{"compound": "BeZnSnPbAs₄", "space_group": "I4̄", "method": "BEEF-vdW", "energy of mixing from BeZnSn2As4 and BeZnPb2As4 in the I-4 structure [meV/atom]": -2.502}